r²SCAN+rVV10 with HSE06 band edges predicts that hexagonal vanadium aluminum carbide (0001) on top of hexagonal boron nitride (0001), coincidence cell 2 (remark: this method failed a lab check: a barrier's change between two metals on one substrate) has an electron barrier of 2.06 eV and a hole barrier of 3.46 eV.

r²SCAN+rVV10 with HSE06 band edges predicts that trigonal dititanium oxide (0001) on top of hexagonal molybdenum ditelluride (0001) (remark: this method failed a lab check: a barrier's change between two metals on one substrate) has an electron barrier of 0.515 eV and a hole barrier of 0.694 eV.